Computed values

1. monoclinic HfO2 (P21/c), interstitial N, charge +1, atom: Hf with 7 O at 2.05 to 2.30 Å and 1 N at 2.45 Å, 2.4 Å from the defect: PBEsol ΔSCF on r²SCAN geometries (remark: such values missed their lab check, which had only other elements; the frozen core may make Hf's shifts 10 to 20% too large) Hf 4f binding energy shift with respect to the pristine bulk 0.11 eV
2. HfZrO4 (Pc), Au dopant on a Hf site, polar orthorhombic phase, Hf and Zr in alternate (001) planes, charge -1, atom: Hf with 8 O at 2.03 to 2.48 Å, 4.8 Å from the defect: PBEsol ΔSCF on r²SCAN geometries (remark: such values missed their lab check, which had only other elements; the frozen core may make Hf's shifts 10 to 20% too large) Hf 4f binding energy shift with respect to the pristine bulk -0.14 eV
3. amorphous HfO2 capacitor with TiN(001) electrodes and 5.2 excess O atoms per nm², Hf atom (bonded to 6 O at 2.03 to 2.38 Å and 1 Cl at 2.64 Å; bonded to the added Cl; 3.5 Å into the amorphous HfO2 from the electrode's outer plane) at interstitial Cl (2.3 Å into the amorphous HfO2 from the electrode's outer plane) in a stack: r²SCAN ΔSCF (remark: atoms' shifts narrowly missed their lab check; one small model of the interface; the stack has a lower, rebuilt form; includes a wider rearrangement of the stack; the shift's zero is unsure by a few tenths of an eV; the frozen core made Hf's shifts 21% too large in test molecules) Hf 4f binding energy shift with respect to the average in defect-free amorphous HfO2 at 3–5.5 Å from the metal 0.25 eV
4. orthorhombic Hf0.5Zr0.5O2(100) on amorphous SiO2, Hf atom (bonded to 6 O at 1.93 to 2.31 Å; 2.0 Å from the defect's centre; 1.4 Å into the orthorhombic Hf0.5Zr0.5O2 from the interface) at an O vacancy (charge 0; 1.8 Å into the orthorhombic Hf0.5Zr0.5O2 from the interface) in a stack: r²SCAN ΔSCF on HSE06 geometries (remark: atoms' shifts narrowly missed their lab check; one small model of the interface; the alloy is an ordered stand-in; the frozen core made Hf's shifts 21% too large in test molecules) XPS binding-energy shift of Hf 4f from the same atom's defect-free value -0.63 eV
5. Si(001)/SiO2/HfO2 structure with aluminum incorporated in the gate dielectric, Hf atom (bonded to 8 O at 2.07 to 2.50 Å; 4.8 Å into the amorphous HfO2 from the SiO2/HfO2 interface nearest the channel's lower face) in a stack: r²SCAN ΔSCF on HSE06 geometries (remark: atoms' shifts narrowly missed their lab check; one small model of the interface; a final state kept from drawing electrons into an empty level; the frozen core made Hf's shifts 21% too large in test molecules) ΔBE(Hf 4f) vs. the amorphous HfO2 interior mean 0.20 eV
6. amorphous HfO2 on amorphous SiO2, Hf atom (bonded to 6 O at 1.95 to 2.59 Å; 4.6 Å from the defect's centre; 1.7 Å into the amorphous HfO2 from the interface) at interstitial H (charge +1; 1.7 Å into the amorphous SiO2 from the interface) in a stack: r²SCAN ΔSCF on HSE06 geometries (remark: atoms' shifts narrowly missed their lab check; one small model of the interface; the frozen core made Hf's shifts 21% too large in test molecules) Hf 4f BE shift (reference: mean peak position inside the amorphous HfO2, defect absent) 0.49 eV
7. amorphous HfO2 on an amorphous Al2O3 substrate, Hf atom (bonded to 5 O at 2.03 to 2.31 Å; 2.1 Å from the defect's centre; 2.8 Å into the amorphous HfO2 from the interface) at an O vacancy (charge -1; spin moment 1 μB; 1.7 Å into the amorphous HfO2 from the interface) in a stack: r²SCAN ΔSCF on HSE06 geometries (remark: atoms' shifts narrowly missed their lab check; one small model of the interface; the mean of any spin-split line; includes a wider rearrangement of the stack; the frozen core made Hf's shifts 21% too large in test molecules) XPS binding-energy shift of Hf 4f from the same atom's defect-free value -1.56 eV
8. amorphous HfO2 on an amorphous In3GaZn2O8 substrate, Hf atom (bonded to 5 O at 1.90 to 2.10 Å; 4.5 Å from the defect's centre; 1.6 Å into the amorphous HfO2 from the interface) at an O vacancy with added H (charge +3; 0.3 Å into the amorphous HfO2 from the interface) in a stack: PBEsol ΔSCF on HSE06 geometries (remark: atoms' shifts narrowly missed their lab check; one small model of the interface; includes a wider rearrangement of the stack; atoms move off their sites; the passivant doesn't stay bonded at the defect; the frozen core made Hf's shifts 21% too large in test molecules) XPS binding-energy shift of Hf 4f from the same atom's defect-free value 0.67 eV, initial-state contribution to the Hf 4f core-level shift relative to the same atom without the defect 0.66 eV, final-state relaxation contribution to the Hf 4f BE shift vs. the same atom with no defect 0.01 eV
9. amorphous La2O3 on an amorphous HfO2 substrate, Hf atom (bonded to 7 O at 2.03 to 2.25 Å; 2.1 Å into the amorphous HfO2 from the interface) in a stack: r²SCAN ΔSCF on HSE06 geometries (remark: atoms' shifts narrowly missed their lab check; one small model of the interface; the frozen core made Hf's shifts 21% too large in test molecules) ΔBE(Hf 4f) vs. the amorphous HfO2 interior mean 0.21 eV
10. HfO2 on (0001) GaN, Hf atom (bonded to 6 O at 2.00 to 2.20 Å; 1.9 Å into the amorphous HfO2 from the interface at the Ga face (0001) of GaN) in a stack: HSE06 ΔSCF (remark: atoms' shifts narrowly missed their lab check; one small model of the interface; the frozen core made Hf's shifts 21% too large in test molecules) ΔBE(Hf 4f) vs. the amorphous HfO2 interior mean 0.00 eV
11. HfO2 on InAs(001) with In termination, Hf atom (bonded to 6 O at 2.03 to 2.20 Å; 1.7 Å into the amorphous HfO2 from the interface) in a stack: r²SCAN ΔSCF on HSE06 geometries (remark: atoms' shifts narrowly missed their lab check; one small model of the interface; the frozen core made Hf's shifts 21% too large in test molecules) ΔBE(Hf 4f) vs. the amorphous HfO2 interior mean -0.16 eV
12. amorphous HfO2 on an amorphous In2O3 substrate, Hf atom (bonded to 6 O at 1.96 to 2.47 Å; 3.4 Å from the defect's centre; 1.0 Å into the amorphous HfO2 from the interface) at an O vacancy with added NH (charge +2; 1.3 Å into the amorphous In2O3 from the interface) in a stack: r²SCAN ΔSCF on HSE06 geometries (remark: atoms' shifts narrowly missed their lab check; one small model of the interface; includes a wider rearrangement of the stack; the frozen core made Hf's shifts 21% too large in test molecules) XPS binding-energy shift of Hf 4f from the same atom's defect-free value 0.19 eV
13. Hf0.5Zr0.5O2/SiO2 on Si(001), Hf atom (bonded to 5 O at 1.96 to 2.17 Å; 0.7 Å into the amorphous SiO2 from the SiO2/Hf0.5Zr0.5O2 interface nearest the channel's upper face) in a stack: PBEsol ΔSCF on HSE06 geometries (remark: atoms' shifts narrowly missed their lab check; one small model of the interface; a final state kept from drawing electrons into an empty level; the frozen core made Hf's shifts 21% too large in test molecules; includes this model's interface dipole) ΔBE(Hf 4f) vs. the amorphous Hf0.5Zr0.5O2 interior mean 0.72 eV, Hf 4f XPS shift (initial-state part, referenced to the average peak position inside the amorphous Hf0.5Zr0.5O2 film) 0.42 eV, Hf 4f final-state shift vs. the mean BE inside the a-Hf0.5Zr0.5O2 layer 0.30 eV
14. Pt(111)/a-HfO2/Pt(111), Hf atom (bonded to 6 O at 2.04 to 2.32 Å and 1 Pt at 3.44 Å; 3.3 Å into the amorphous HfO2 from the electrode's outer plane) in a stack: r²SCAN ΔSCF (remark: atoms' shifts narrowly missed their lab check; one small model of the interface; the stack has a lower, rebuilt form; the shift's zero is unsure by a few tenths of an eV; the frozen core made Hf's shifts 21% too large in test molecules) Hf 4f binding energy shift relative to the average in amorphous HfO2 at 3 to 5.5 Å from the metal 0.07 eV
15. amorphous HfO2 on an amorphous InGaZn4O7 substrate, Hf atom (bonded to 5 O at 2.00 to 2.29 Å and 1 F at 2.12 Å; bonded to the added F; 0.4 Å into the amorphous HfO2 from the interface) at an O vacancy with added F (charge +1; 0.3 Å into the amorphous InGaZn4O7 from the interface) in a stack: PBEsol ΔSCF on HSE06 geometries (remark: atoms' shifts narrowly missed their lab check; one small model of the interface; the frozen core made Hf's shifts 21% too large in test molecules) Hf 4f BE shift (reference: mean peak position inside the amorphous HfO2, defect absent) 0.44 eV, initial-state term of the Hf 4f XPS chemical shift, measured from the mean peak position within the amorphous HfO2 layer of the model without the defect 0.41 eV, screening contribution to the Hf 4f binding-energy shift with respect to the average inside the a-HfO2 without the defect 0.03 eV
16. amorphous HfO2 on monolayer WSe2, Hf atom (bonded to 7 O at 2.07 to 2.36 Å; 6.6 Å into the amorphous HfO2 from the interface) in a stack: PBEsol ΔSCF on HSE06+D3(BJ) geometries (remark: atoms' shifts narrowly missed their lab check; one small model of the interface; the frozen core made Hf's shifts 21% too large in test molecules) ΔBE(Hf 4f) vs. the amorphous HfO2 interior mean 0.20 eV, Hf 4f XPS shift (initial-state part, referenced to the average peak position inside the amorphous HfO2 film) 0.22 eV, Hf 4f final-state shift vs. the mean BE inside the a-HfO2 layer -0.02 eV
17. non-crystalline HfO2 on top of a single WS2 monolayer, Hf atom (bonded to 8 O at 2.06 to 2.30 Å; 5.7 Å into the amorphous HfO2 from the interface) in a stack: r²SCAN ΔSCF on HSE06+D3(BJ) geometries (remark: atoms' shifts narrowly missed their lab check; one small model of the interface; the frozen core made Hf's shifts 21% too large in test molecules) ΔBE(Hf 4f) vs. the amorphous HfO2 interior mean 0.05 eV
18. HfO2/Si(001), Hf atom (bonded to 5 O at 1.98 to 2.08 Å; 2.7 Å into the amorphous HfO2 from the interface) in a stack: HSE06 ΔSCF (remark: atoms' shifts narrowly missed their lab check; one small model of the interface; the frozen core made Hf's shifts 21% too large in test molecules) ΔBE(Hf 4f) vs. the amorphous HfO2 interior mean -0.55 eV
19. monoclinic HfO2(010) between W(110) electrodes with 5.6 more O per nm², Hf atom (bonded to 6 O at 1.98 to 2.38 Å; 3.5 Å from the defect's centre; 3.0 Å into the monoclinic HfO2(010) from the electrode's outer plane) at Cl on O's site (2.1 Å into the monoclinic HfO2(010) from the electrode's outer plane) in a stack: r²SCAN ΔSCF (remark: atoms' shifts narrowly missed their lab check; one small model of the interface; includes a wider rearrangement of the stack; atoms move off their sites; without the defect, a final state screened by an electron from the metal, up to 1 eV under the poorly screened one; a final state screened by an electron from the metal, up to 1 eV under the poorly screened one; the frozen core made Hf's shifts 21% too large in test molecules) XPS binding-energy shift of Hf 4f from the same atom's defect-free value -0.14 eV
20. α-quartz SiO2, C dopant on a Si site paired with a Hf dopant on a Si site, charge 0, atom: Hf with 4 O at 1.92 to 1.96 Å, part of the defect: HSE06 ΔSCF on r²SCAN geometries (remark: such values missed their lab check, which had only other elements; the frozen core may make Hf's shifts 10 to 20% too large) Hf 4f core-level binding energy shift relative to substitutional Hf on the Si site in charge state 0 0.24 eV
21. amorphous HfO2 on an amorphous InGaZnO4 substrate, Hf atom (bonded to 5 O at 1.96 to 2.12 Å; 2.9 Å from the defect's centre; 2.2 Å into the amorphous HfO2 from the interface) at an O vacancy with added H (charge +3; 0.2 Å into the amorphous InGaZnO4 from the interface) in a stack: PBEsol ΔSCF on HSE06 geometries (remark: atoms' shifts narrowly missed their lab check; one small model of the interface; includes a wider rearrangement of the stack; atoms move off their sites; the passivant doesn't stay bonded at the defect; the frozen core made Hf's shifts 21% too large in test molecules) Hf 4f BE shift (reference: mean peak position inside the amorphous HfO2, defect absent) 0.15 eV, initial-state term of the Hf 4f XPS chemical shift, measured from the mean peak position within the amorphous HfO2 layer of the model without the defect 0.05 eV, screening contribution to the Hf 4f binding-energy shift with respect to the average inside the a-HfO2 without the defect 0.10 eV
22. HfO2 on InP(001) with In termination, Hf atom (bonded to 8 O at 2.03 to 2.78 Å; 3.4 Å into the amorphous HfO2 from the interface) in a stack: r²SCAN ΔSCF on HSE06 geometries (remark: atoms' shifts narrowly missed their lab check; one small model of the interface; the frozen core made Hf's shifts 21% too large in test molecules) ΔBE(Hf 4f) vs. the amorphous HfO2 interior mean -0.04 eV